First-principles data

| crystal | space group | method | result |
|---|---|---|---|
| VMo₂Re | Fm-3m, no. 225 | r2SCAN | heat of formation -0.2 eV/atom |
| Mg₃NiPt₂Sn₃ | I-4m2, no. 119 | r2SCAN | heat of formation -0.6 eV/atom |
| AgTaOCl4 | C2 | r2SCAN+rVV10 | net spin moment 0.0 Bohr magnetons per atom |
| Pb₂SnI₂Cl₄ | R-3m, no. 166 | r2SCAN, of the electrons alone, at long wavelengths | birefringence magnitude 0.161; index of refraction 2.219 |